- Ga4TeSeS2, 2D sheet: vdW-DF-cx (remark: doubtful) E_vac − E_VBM 5.66 eV
- Sc3RhGaAl2SnGe in Pm, no. 6: HSE density of states within about 0.4 eV of the Fermi energy 0.264 states/eV per atom, mixing energy relative to Sc3RhGaAl2Ge2 and Sc3RhGaAl2Sn2 in the Amm2 structure 9.433 meV/atom
- (110) Hf3FeRh2 surface in P4/mmm, no. 123, t_film = 8.8 Å: HSE (remark: doubtful: it includes the strain energy of another functional's geometry) surface energy per unit area 1.74 J/m2
- NaYTl2Cl6 in R-3, no. 148, neutral yttrium vacancy (VY), supercell size: 40 atoms: HSE average nearest-neighbor outward relaxation at the defect site 0.181 angstrom, maximum atomic displacement in the host lattice 1.525 angstrom
- B20 NiSi: DFT-LDA density of states within about 0.4 eV of the Fermi energy 0.354 states/eV per atom
- ZrRuRhGa in F-43m: GGA-PBEsol lowest ω_opt(Γ) (< 0 if imaginary) 182.1 cm^-1
- Sc5Ge3 in Fmmm, no. 69, manganese at the scandium position (MnSc) (14-fold site), substituted fraction x = 1/20: GGA-PBEsol ΔE_sub 1.24 eV
- In3Ga5P5As3 in Pmm2, no. 25, neutral arsenic vacancy (VAs) (next to 4 In), relative to the pure elements, supercell of 32 atoms: r²SCAN+D3(BJ) (remark: doubtful) E_f 2.38 eV
- (110) YbPb surface in P4/mmm, no. 123, t_film = 5.0 Å: HSE theoretical bandgap 0.00 eV
- (0001) Ag8Cu surface in R-3, no. 148, t_film = 6.9 Å: HSE theoretical bandgap 0.00 eV
- Cs2Cu2ZrTe4 in C222, no. 21: BEEF-vdW theoretical largest energy gap near the Fermi level 1.394 eV, theoretical energy separation between the highest filled and lowest empty states 1.394 eV
- langasite Ba3Fe3Si2TaO14: DD-r²SCANH (remark: not the ground state) theoretical largest energy gap near the Fermi level 4.974 eV, theoretical energy separation between the highest filled and lowest empty states 4.974 eV, maximum spin magnetic moment on a single atom 4.065 μB
- Ba2In5Al3 in P-4m2, no. 115, neutral indium vacancy (VIn) (site 3 of 4), supercell size: 30 atoms: HSE density of states within about 0.4 eV of the Fermi energy 0.269 states/eV per atom
- LaAuZn2Si in Imm2, (100) surface, 12.7 Å film: BEEF-vdW work function Φ 3.99 eV
- TiMo2NbSe8 in Pmm2, no. 25, tellurium at the selenium position (TeSe) (next to 1 Mo and 2 Ti), substituted fraction x = 1/16: rev-vdW-DF2 density of states within about 0.4 eV of the Fermi energy 0.630 states/eV per atom
- Sr2ZnO2I2 in I4/mmm, no. 139, 2D sheet, 2 ML: HSE06+D3 theoretical bandgap 3.08 eV
- HBiSe2O6 in Cc, no. 9, 2D sheet, 2 ML: r²SCAN+D3(BJ) CBM effective mass 0.98 m_0
- HfV3In2C2 in P3m1, no. 156: GGA-PBEsol density of states within about 0.2 eV of the Fermi energy 0.657 states/eV per atom, shear modulus (VRH average) 95.56 GPa, Hill-averaged Young's modulus 236.5 GPa, elastic constant C11 264.5 GPa, elastic constant C12 60.90 GPa, elastic constant C13 110.1 GPa
- Ra2GeO4 in I4/mmm, (100) surface, 10.1 Å film: r²SCAN+D3(BJ) surface energy per unit area 1.09 J/m2
- TeSe2 in C2, no. 5, 2D sheet, 2 ML: HISS E_vac − E_VBM 6.00 eV
- W3ReS2Se6 in Pm, no. 6, neutral selenium vacancy (VSe) (site 1 of 6), supercell size: 24 atoms: optB88-vdW (remark: doubtful: the cells may differ in a second way, such as a distortion that only some of them made, so their differences needn't come from the stated change) density of states within about 0.4 eV of the Fermi energy 0.271 states/eV per atom
- SrMgCu2P2 in C2/m, no. 12: r²SCAN crystal density 4.710 g/cm3, average nearest-neighbour interatomic distance 2.532 angstrom, average distance from Mg to its 12 nearest neighbors 2.819 angstrom
- Sb4Te3 in R-3m, no. 166, calcium at the antimony position (CaSb) (6-fold site), substituted fraction x = 1/16: r²SCAN (remark: doubtful) c 43.37 angstrom
- La3RhAl3Sn2 in P-62m, no. 189: SevenNet-0 (machine-learned potential) elastic constant C44 26.04 GPa, Voigt-Reuss-Hill Poisson ratio ν_VRH 0.405, longitudinal sound speed in the polycrystalline material 3.551 km s⁻¹, isotropic aggregate V_S 1.421 km s⁻¹, Debye temperature (elastic) 164.5 K